1. antipolar orthorhombic Pbca HfO2 with a gadolinium cation fraction of 6.25% and a compensating oxygen-vacancy concentration of 1.56% of O sites, epitaxially strained to the (001) plane of the polar phase at +2% biaxial strain, in its own lowest-energy orientation, single Hf30Gd2O63 SQS: r2SCAN+rVV10 effective coordination number around Gd 6.9, mean Gd bond length 2.331 Å, effective coordination number around Hf 6.6, mean Hf bond length 2.140 Å, effective coordination number around O 3.4, mean O bond length 2.145 Å